With r2SCAN, we obtain for C migration by the interstitial mechanism in rhombohedral LaAlO3 (R-3c) (path: the lowest for long-range travel within one plane, charge +4) (remark: rough, as the host's stress is far from linear; a rival form or path lies close; depends on the cell's size; it may have changed its form; not checked against measurements) an E$_m$ under [100] uniaxial stress at +1% strain (most favourable orientation) of 2.114 eV.